Simulation summary

Q: What does r²SCAN give for an O atom (bonded to 1 In, 1 Ga and 2 Zn; 3.83 Å from the defect) at interstitial H (charge -1; as H on metal; nearest metals Ga at 1.8 Å, In at 2.0 Å, Zn at 2.3 Å, Ga at 2.9 Å and In at 3.2 Å) in amorphous InGaZnO₄ (a-InGaZnO₄) (remark: not checked against measurements; a learned potential made the glass; usually not the lowest form at this charge; includes a lasting rearrangement of the glass; without the cell's charged background, about 0.2 eV higher per unit of positive charge; with the core hole its sign may differ)?
A: The initial-state O 1s binding-energy shift (relative to its element's mean in the defect-free film) is 0.51 eV and the initial-state O 1s binding-energy shift (relative to the same atom without the defect) is -0.04 eV.